Computed values

Compound & Case & Method & Remark & Theoretical undoped host band gap [eV] \\
\hline
AlSb (F-43m) with Si replacing 1.56% of the Al atoms (2.7×10²⁰ cm⁻³) & periodic dopant array, charge state q = 0, cell fixed to the undoped r2SCAN+rVV10 lattice, no SOC & TASK on r²SCAN geometries & not checked against measurements & 2.083 \\